DFT results

sodium protactinium fluoride (Na₃PaF₈) in I4/mmm, tetragonal, p-type carriers / HSE06 + spin-orbit coupling / maximum PF/τ at 300 K 14 ×10¹⁰ W/(m K² s) / maximum PF/τ at 600 K 19 ×10¹⁰ W/(m K² s) / maximum PF/τ at 900 K 19 ×10¹⁰ W/(m K² s)
C7H7LaN2O8 in P-1, holes / r²SCAN + spin-orbit coupling (remark: The holes are so heavy that they may hop rather than move in bands, which the calculation assumes) / maximum PF/τ at 300 K 1.2 ×10¹⁰ W/(m K² s) / maximum PF/τ at 600 K 1.6 ×10¹⁰ W/(m K² s) / maximum PF/τ at 900 K 2.4 ×10¹⁰ W/(m K² s)
zirconium selenide (ZrSe₂) in P6₃mc, hexagonal, CB electrons / HSE06 + spin-orbit coupling / maximum PF/τ at 300 K 43 ×10¹⁰ W/(m K² s) / maximum PF/τ at 600 K 83 ×10¹⁰ W/(m K² s) / maximum PF/τ at 900 K 120 ×10¹⁰ W/(m K² s)
SrTe2F10 in C2/c, electrons / r²SCAN + spin-orbit coupling / maximum PF/τ at 300 K 7.5 ×10¹⁰ W/(m K² s) / maximum PF/τ at 600 K 11 ×10¹⁰ W/(m K² s) / maximum PF/τ at 900 K 12 ×10¹⁰ W/(m K² s)
LiNbO3-type ZnPbO₃, p-type carriers / r²SCAN + spin-orbit coupling (remark: The undoped crystal's own electrons and holes change the coefficient by 10 μV/K or more up to 10¹⁹ per cm³ at 300 K, up to 10²⁰ at 600 K and up to 10²¹ at 900 K, and the second set's often at heavier doping and lower temperature too. Those values, of which some even have their sign reversed, hang on the gap, and on giving electrons and holes the same relaxation time. r2SCAN usually makes a gap too narrow. HSE06 gives these bands a gap of 1.19 eV) / maximum PF/τ at 300 K 28 ×10¹⁰ W/(m K² s) / maximum PF/τ at 600 K 41 ×10¹⁰ W/(m K² s) / maximum PF/τ at 900 K 39 ×10¹⁰ W/(m K² s)
yttrium silver magnesium telluride (YAgMgTe₃) in P2₁/m, monoclinic, CB electrons / r²SCAN + spin-orbit coupling (remark: The undoped crystal's own electrons and holes change the coefficient by 10 μV/K or more up to 10¹⁹ per cm³ at 900 K, and the second set's often at heavier doping and lower temperature too. Those values hang on the gap, and on giving electrons and holes the same relaxation time. r2SCAN usually makes a gap too narrow. HSE06 gives these bands a gap of 0.89 eV) / maximum PF/τ at 300 K 4.6 ×10¹⁰ W/(m K² s) / maximum PF/τ at 600 K 11 ×10¹⁰ W/(m K² s) / maximum PF/τ at 900 K 16 ×10¹⁰ W/(m K² s)
silver manganese oxide (AgMnO₄) in P2₁/c, monoclinic, p-type carriers / HSE06 + spin-orbit coupling / maximum PF/τ at 300 K 11 ×10¹⁰ W/(m K² s) / maximum PF/τ at 600 K 19 ×10¹⁰ W/(m K² s) / maximum PF/τ at 900 K 22 ×10¹⁰ W/(m K² s)
Tl₂TeCl₆ in Fm-3m, cubic, CB electrons / HSE06 + spin-orbit coupling / maximum PF/τ at 300 K 14 ×10¹⁰ W/(m K² s) / maximum PF/τ at 600 K 30 ×10¹⁰ W/(m K² s) / maximum PF/τ at 900 K 36 ×10¹⁰ W/(m K² s)
AgBi₃O₁₀P₂ in P1, triclinic, p-type carriers / r²SCAN + spin-orbit coupling / maximum PF/τ at 300 K 11 ×10¹⁰ W/(m K² s) / maximum PF/τ at 600 K 17 ×10¹⁰ W/(m K² s) / maximum PF/τ at 900 K 17 ×10¹⁰ W/(m K² s)
Cu₂Bi₂O₂TeS in P4mm, tetragonal, CB electrons / HSE06 + spin-orbit coupling / maximum PF/τ at 300 K 5.8 ×10¹⁰ W/(m K² s) / maximum PF/τ at 600 K 20 ×10¹⁰ W/(m K² s) / maximum PF/τ at 900 K 37 ×10¹⁰ W/(m K² s)
Bi2ZnZrO6 in R3, holes / r²SCAN + spin-orbit coupling / maximum PF/τ at 300 K 36 ×10¹⁰ W/(m K² s) / maximum PF/τ at 600 K 44 ×10¹⁰ W/(m K² s) / maximum PF/τ at 900 K 42 ×10¹⁰ W/(m K² s)
CsAgN₂O₆ in C2/m, monoclinic, CB electrons / r²SCAN + spin-orbit coupling / maximum PF/τ at 300 K 11 ×10¹⁰ W/(m K² s) / maximum PF/τ at 600 K 15 ×10¹⁰ W/(m K² s) / maximum PF/τ at 900 K 16 ×10¹⁰ W/(m K² s)
indium aluminum antimonide (InAl₄Sb₅) in Imm2, orthorhombic, p-type carriers / HSE06 + spin-orbit coupling / peak thermoelectric power factor per relaxation time at 300 K for a thermopower magnitude of 100 μV/K or more 5.4 ×10¹⁰ W/(m K² s)
MgKBO₃ in P2₁3, cubic, CB electrons / r²SCAN + spin-orbit coupling / maximum PF/τ at 300 K 3.0 ×10¹⁰ W/(m K² s) / maximum PF/τ at 600 K 8.5 ×10¹⁰ W/(m K² s) / maximum PF/τ at 900 K 15 ×10¹⁰ W/(m K² s)
antifluorite Rb₂Te in Fm-3m, cubic, p-type carriers / HSE06 + spin-orbit coupling (remark: The holes are so heavy that they may hop rather than move in bands, which the calculation assumes) / maximum PF/τ at 300 K 9.2 ×10¹⁰ W/(m K² s) / maximum PF/τ at 600 K 7.3 ×10¹⁰ W/(m K² s) / maximum PF/τ at 900 K 5.8 ×10¹⁰ W/(m K² s)
β-BaP₂O₆, p-type carriers / r²SCAN + spin-orbit coupling (remark: The holes are so heavy that they may hop rather than move in bands, which the calculation assumes) / maximum PF/τ at 300 K 9.9 ×10¹⁰ W/(m K² s) / maximum PF/τ at 600 K 12 ×10¹⁰ W/(m K² s) / maximum PF/τ at 900 K 11 ×10¹⁰ W/(m K² s)
CuIrSiS4 in Imma, electrons / r²SCAN + spin-orbit coupling / peak thermoelectric power factor per relaxation time at 300 K for a thermopower magnitude of 100 μV/K or more 2.9 ×10¹⁰ W/(m K² s)
Ag2CdSnSe4 in I-42m, holes / HSE06 + spin-orbit coupling / peak thermoelectric power factor per relaxation time at 300 K for a thermopower magnitude of 100 μV/K or more 7.6 ×10¹⁰ W/(m K² s)
thallium lead chromium oxide (Tl₂PbCr₂O₈) in R-3m, rhombohedral, CB electrons / HSE06 + spin-orbit coupling / maximum PF/τ at 300 K 7.7 ×10¹⁰ W/(m K² s) / maximum PF/τ at 600 K 15 ×10¹⁰ W/(m K² s) / maximum PF/τ at 900 K 23 ×10¹⁰ W/(m K² s)
Ca4LuO(BO3)3 in Cm, holes / r²SCAN + spin-orbit coupling (remark: The holes are so heavy that they may hop rather than move in bands, which the calculation assumes) / maximum PF/τ at 300 K 7.6 ×10¹⁰ W/(m K² s) / maximum PF/τ at 600 K 7.5 ×10¹⁰ W/(m K² s) / maximum PF/τ at 900 K 7.4 ×10¹⁰ W/(m K² s)
1T-TiS₂, CB electrons / r²SCAN + spin-orbit coupling (remark: The undoped crystal's own electrons and holes change the coefficient by 10 μV/K or more up to 10¹⁹ per cm³ at 300 K, up to 10²⁰ at 600 K and up to 10²¹ at 900 K, and the second set's often at heavier doping and lower temperature too. Those values, of which some even have their sign reversed, hang on the gap, and on giving electrons and holes the same relaxation time. r2SCAN usually makes a gap too narrow. HSE06 gives these bands a gap of 0.57 eV) / maximum PF/τ at 300 K 18 ×10¹⁰ W/(m K² s) / maximum PF/τ at 600 K 56 ×10¹⁰ W/(m K² s) / maximum PF/τ at 900 K 86 ×10¹⁰ W/(m K² s)
CaTa2O6 in Pm-3, holes / HSE06 + spin-orbit coupling / maximum PF/τ at 300 K 19 ×10¹⁰ W/(m K² s) / maximum PF/τ at 600 K 31 ×10¹⁰ W/(m K² s) / maximum PF/τ at 900 K 34 ×10¹⁰ W/(m K² s)
SnCdAsP in R3m, rhombohedral, CB electrons / HSE06 + spin-orbit coupling / maximum PF/τ at 300 K 3.8 ×10¹⁰ W/(m K² s) / maximum PF/τ at 600 K 16 ×10¹⁰ W/(m K² s) / maximum PF/τ at 900 K 35 ×10¹⁰ W/(m K² s)
MgAg₂SiS₄ in I-4, tetragonal, CB electrons / HSE06 + spin-orbit coupling / maximum PF/τ at 300 K 2.0 ×10¹⁰ W/(m K² s) / maximum PF/τ at 600 K 5.6 ×10¹⁰ W/(m K² s) / maximum PF/τ at 900 K 9.9 ×10¹⁰ W/(m K² s)